First-principles data

[B3LYP-D4/C-PCM with no outer waters] aqueous [Ru(C4H13N3)(H2O)3]³⁺, octahedral, doublet, ligand bound by 3 amine N; ligand, in any protonation state: diethylenetriamine: d(O–H) of the most positively charged hydrogen = 0.973 Å, zero-point energy correction = 711.6 kJ mol⁻¹, number of atoms coordinated to Ru = 6
[r2SCAN+rVV10] adsorbate-free Ge(100) reconstructed p(2×2) with buckled dimers, reaction HfCl3* → HfCl2* + Cl* (further dissociation; following HfCl4 → HfCl3* + Cl*; the grafted Hf is bonded to two Ge of the surface), 1.28 nm² cell (remark: not checked against measurements): activation energy = 1.58 eV
[B2GP-PLYP-D3(BJ)//ωB97X-D3(BJ)] gas-phase dissociative electron attachment e⁻ + GaMe2(SH) → GaMe(SH)⁻ + CH3 (remark: not checked against measurements): thermochemical threshold Eth(0 K) = 1.52 eV
[transition-state theory on optB88-vdW//r2SCAN+rVV10 (no better than guessing on published processes)] bare W(110) versus amorphous SiO2 with 4.1 OH per nm², initial uptake of (cyclopentadienyl)tris(dimethylamido)hafnium after the inhibitor isopropanol (100 Pa; a full layer wherever it stays), precursor at 10 Pa (remark: r2SCAN+rVV10 missed its lab check on sticking probabilities; first steps on ideal surfaces, not a film's selectivity; one patch of a glass that a learned potential made; the slab has a lower form; this approach missed its lab check on selectivity; uptake on SiO2 is rough; uptake on W(110) is rough): log10 uptake rate on W(110) minus log10 uptake rate on SiO2 at 150 °C = -24.9, log10 uptake rate on W(110) minus log10 uptake rate on SiO2 at 250 °C = -22.3, log10 uptake rate on W(110) minus log10 uptake rate on SiO2 at 350 °C = -20.4
[PBEsol] copper, C_i defect, in the lowest form on its migration path (remark: this method missed its lab check): isotropic elastic dipole (positive for lattice expansion) = 9.3 eV
[PBEsol ΔSCF on r2SCAN+rVV10 geometries] clean TiN(100) slab, Si atom (in H9NSi3; bonded to 3 H and N) of reacted trisilylamine (rearranged), coverage 0.86 per nm² (remark: not checked against measurements; other products may be lower): chemical shift of the silicon 2p3/2 binding energy relative to silicon bound to 3 H and N in SiH3(NSi2H6) vapour, after adding the work function that the surface has before adsorption = -2.51 eV
[PBEsol] pseudomorphic Nb on Zr(0001) (remark: the same calculation in r2SCAN+rVV10 missed its lab check on wetting): formation energy per atom of monolayer 1 relative to the unstrained bulk metal (negative = wetting) = 0.81 eV, layer 2 addition energy per atom, relative to the equilibrium bulk metal = -0.06 eV, layer 3 addition energy per atom, relative to the equilibrium bulk metal = 0.27 eV, change in surface energy on adding the first monolayer, relative to the bulk metal = 1.48 J m-2, energy per atom to bury the first monolayer beneath the top substrate layer = -0.48 eV
[ωB97M-V//ωB97X-D3(BJ)] the gas-phase dissociation Ni(CO)3(thf)⁺ → Ni(CO)3 + THF⁺, thf: tetrahydrofuran (remark: not checked against measurements; the double hybrid and the other functionals disagree): 0 K dissociation energy = 3.13 eV